Formula & Space group & System & Theory & Remark & Result \\
\hline
HfO$_2$ & No. 29 & fluorine at the oxygen position, most stable geometry for each charge state & DD-r2SCAN & not checked against measurements & minimum principal component of the elastic dipole tensor, charge state +1, Fermi level at the valence band maximum (positive for expansion) -3.3 eV; intermediate principal component of the defect elastic dipole in charge state +1, Fermi energy at the valence-band maximum, positive for a defect that expands the host 1.4 eV; largest principal value of the elastic dipole tensor in charge state +1 with the Fermi level at the VBM (positive for lattice expansion) 3.1 eV \\
alpha-Al$_2$O$_3$ & - & molybdenum interstitial defect, most stable geometry for each charge state & HSE06 & the supercell may bias an open shell's anisotropy; not checked against measurements & minimum principal component of the elastic dipole tensor, charge state +1, Fermi level at the valence band maximum (positive for expansion) 23.9 eV; intermediate principal component of the defect elastic dipole in charge state +1, Fermi energy at the valence-band maximum, positive for a defect that expands the host 26.2 eV; largest principal value of the elastic dipole tensor in charge state +1 with the Fermi level at the VBM (positive for lattice expansion) 36.1 eV \\
4H-SiC & - & iridium interstitial defect, most stable geometry for each charge state & HSE06 & not checked against measurements & minimum principal component of the elastic dipole tensor, charge state +1, Fermi level at the valence band maximum (positive for expansion) 24.9 eV; intermediate principal component of the defect elastic dipole in charge state +1, Fermi energy at the valence-band maximum, positive for a defect that expands the host 31.3 eV; largest principal value of the elastic dipole tensor in charge state +1 with the Fermi level at the VBM (positive for lattice expansion) 33.7 eV \\
diamond cubic Si & - & aluminum–aluminum defect pair (Al$_\text{Si}$–Al$_\text{Si}$), most stable geometry for each charge state & DD-r2SCAN & - & algebraically smallest eigenvalue of P$_{ij}$, the elastic dipole tensor, in the 0 charge state (positive if the crystal expands) -1.4 eV; P$_2$ (q = 0), elastic dipole tensor eigenvalue with P$_1$ ≤ P$_2$ ≤ P$_3$ (positive for expansion) 11.8 eV; largest principal value of the elastic dipole tensor in charge state 0 (positive for lattice expansion) 11.8 eV \\
c-In$_2$O$_3$ & - & tin–vacancy defect pair (Sn$_\text{In}$–V$_\text{In}$), in the most stable geometry along its diffusion pathway & HSE06 & a rival form or path lies close; not checked against measurements & minimum principal component of the elastic dipole tensor, charge state -2, Fermi level at the valence band maximum (positive for expansion) 1.3 eV; intermediate principal component of the defect elastic dipole in charge state -2, Fermi energy at the valence-band maximum, positive for a defect that expands the host 3.4 eV; largest principal value of the elastic dipole tensor in charge state -2 with the Fermi level at the VBM (positive for lattice expansion) 8.2 eV \\
beta-Si$_3$N$_4$ & - & mercury at the silicon position, most stable geometry for each charge state & r²SCAN & the supercell may bias an open shell's anisotropy; not checked against measurements & minimum principal component of the elastic dipole tensor, charge state -1, Fermi level at the valence band maximum (positive for expansion) 18.0 eV; intermediate principal component of the defect elastic dipole in charge state -1, Fermi energy at the valence-band maximum, positive for a defect that expands the host 28.7 eV; largest principal value of the elastic dipole tensor in charge state -1 with the Fermi level at the VBM (positive for lattice expansion) 28.9 eV \\
wurtzite AlN & No. 186 & aluminum vacancy, most stable geometry for each charge state & DD-r2SCAN & not checked against measurements & minimum principal component of the elastic dipole tensor, charge state -2, Fermi level at the valence band maximum (positive for expansion) -5.8 eV; intermediate principal component of the defect elastic dipole in charge state -2, Fermi energy at the valence-band maximum, positive for a defect that expands the host 14.5 eV; largest principal value of the elastic dipole tensor in charge state -2 with the Fermi level at the VBM (positive for lattice expansion) 17.3 eV \\
wurtzite GaN & P63mc & Cr on Ga's site, in its lowest form at each charge & r²SCAN & not checked against measurements & minimum principal component of the elastic dipole tensor, charge state +1, Fermi level at the valence band maximum (positive for expansion) -2.8 eV; intermediate principal component of the defect elastic dipole in charge state +1, Fermi energy at the valence-band maximum, positive for a defect that expands the host 0.9 eV; largest principal value of the elastic dipole tensor in charge state +1 with the Fermi level at the VBM (positive for lattice expansion) 0.9 eV \\